Simulation summary

Ca<sub>4</sub>PoTe<sub>3</sub> (Pm-3m) was studied in PET-MAD-S 1.6 (machine-learned potential), where its volume equals 33 Å^3/atom.

Within LDA+U, Er2BiN2 (I4/mmm) is found to have an electronic DOS in a window of about ±0.2 eV centered on the Fermi energy of 0.463 states/eV per atom, a spin polarization near E<sub>F</sub> of 17.39 % and a maximum atom-resolved spin moment of 2.913 μB.

Within PBEsol, Fe2AlSi2 (P-3m1) is found to have a minimum optical phonon frequency ω<sub>min</sub> at the Γ point (imaginary modes negative) of 170.9 cm^-1.

Y2Fe4Si3Ge (Amm2) was studied in LDA, where its electronic DOS in a window of about ±0.2 eV centered on the Fermi energy equals 0.879 states/eV per atom.